Calculated properties

Sn4Te4SeS (space group P2/m) by r²SCAN+rVV10 → average volume per atom 29 Å3/atom
NbW3 (space group P4/mmm) by PET-OMAD-S (machine-learned potential) → formation energy from the elements 0.0 eV atom⁻¹
Cd3Mg2SSe4 (space group R3m, No. 160), (0001) biaxial strain, ε = +0.75% by vdW-DF2 → E_strain 0.687 meV per atom, mean in-plane stress σ_∥ (positive = tensile) 0.574 GPa
ordered Hf0.5Zr0.5Ni (space group Amm2, No. 38) by SevenNet-l3i5 (machine-learned potential) → formation energy from the elements -0.5 eV atom⁻¹
SrAg2O2 (space group C2/c, No. 15) by AM05 → directionally averaged hole effective mass (harmonic mean) 0.557 m_e
Hg2Li2PSb (space group R3m, No. 160) by LDA → average volume per atom 21 Å3/atom
Ru2LaAsP (space group I4mm, No. 107) by PBEsol → average volume per atom 18 Å3/atom
PdRu2Hf3 (space group P4/mmm, No. 123) by SevenNet-l3i5 (machine-learned potential) → Hill shear modulus 24.09 GPa, polycrystalline Young's modulus (Hill) 69.06 GPa, C11 196.7 GPa, C12 161.9 GPa, C13 159.0 GPa, C33 195.4 GPa
Ge2Si (space group P3m1, No. 156), (0001) biaxial strain, ε = -2.25% by GFN1-xTB (tight binding) (remark: doubtful: the gap is so narrow that the bands may be crossed or inverted) → calculated band gap 0.0 eV
orthorhombic silicon disulfide (space group Ibam, No. 72) by RPA@r²SCAN → E − E(I-42d) -4.39 meV per atom
CdHgSeTe (space group I2_12_12_1, No. 24) by PET-OMAD-S (machine-learned potential) → Hill shear modulus 12.78 GPa, polycrystalline Young's modulus (Hill) 35.01 GPa, Hill-averaged Poisson ratio 0.369, v_L (polycrystal) 2.998 km/s, polycrystalline transverse sound velocity 1.364 km/s, Debye temperature from elastic constants 145.1 K
BiYS3 (space group P2_1/m, No. 11) by r2SCAN (remark: doubtful) → mean clamped-ion dielectric constant 8.374, orientationally averaged refractive index in the long-wavelength limit 2.894
hexagonal cadmium telluride by r2SCAN → a-axis length 4.632 Å, length of lattice vector c 7.596 Å, mass density 5.649 g/cm^3, ⟨d_NN⟩ 2.839 Å, average distance between Cd and its 4 nearest neighbours 2.840 Å; vs lab value: a = 4.57, c = 7.47 Å (hexagonal), density = 5.9 g/cm³ (wurtzite, 300 K)
NbHf3CN2 (space group I4mm, No. 107) by MACE-MPA-0 (machine-learned potential) → Hill shear modulus 127.6 GPa, polycrystalline Young's modulus (Hill) 324.5 GPa, C11 444.2 GPa, C12 149.8 GPa, C13 139.8 GPa, C33 387.1 GPa
2H-CuYO2 (space group P6_3/mmc, No. 194), at 5 GPa by PBEsol → lowest optical phonon frequency at Γ (imaginary shown as negative) 28.16 cm-1
cuprite cuprous oxide, uniaxially strained by -1.5% along [110] by B3LYP → calculated band gap 2.5 eV; vs lab value: unstrained Cu2O (cuprite, Pn-3m): band gap = 2.2 eV